Simulation summary

[SevenNet-0 (machine-learned potential)] Al3CoIrNiZr3 [P-6], (0001) plane strained biaxially by +3.6%: energy relative to the unstrained cell = 5.200 meV/atom, mean in-plane stress, positive in tension = 1.662 GPa
[PET-OMAD-S (machine-learned potential)] Pb4SSnTe4 [I4/mmm], ε = -2.4% along [001], all other strain components zero: energy relative to the unstrained cell = 7.546 meV/atom, uniaxial stress, positive in tension = -3.381 GPa
[r2SCAN meta-GGA] Bi2O2Te [I4/mmm], uniaxially strained by +1% along [110]: energy relative to the unstrained cell = 0.790 meV/atom, uniaxial stress, positive in tension = 1.353 GPa
[r2SCAN meta-GGA] In2O7Si2 [P2_1/m], ε = +1.5% along [100], all other strain components zero: energy relative to the unstrained cell = 1.518 meV/atom, uniaxial stress, positive in tension = 3.257 GPa